Computed values

interstitial C at the coincidence interface of Al-terminated θ-CuAl2(001) with Ta-terminated WC-type TaN(0001) (one solute atom per 1.08 nm², matched at 3:15 surface cells, rotated by 15°, TaN strained by 0.1% and -3.7%) was studied in RPBE (remark: not checked against measurements; an idealized interface, with no sites tried inside the TaN), where its most negative segregation energy from an interstitial site in bulk CuAl2 (negative if segregation is favoured) equals -0.43 eV.